According to ωB97M-V//ωB97X-D3(BJ), the gas-phase dissociative electron attachment e⁻ + C2Cl4 → CCl2⁻ + CCl2 (parent molecule: tetrachloroethylene) (remark: not checked against measurements) has a thermochemical threshold energy at 0 K of 3.31 eV. According to PBE0-D3(BJ), the gas-phase reaction Al2H2(CH3)4 → 2 AlH(CH3)2 (remark: not checked against measurements) has a dissociation enthalpy at 298 K of 153.4 kJ/mol and a reaction entropy at 298 K and 1 bar of 192 J/(mol K).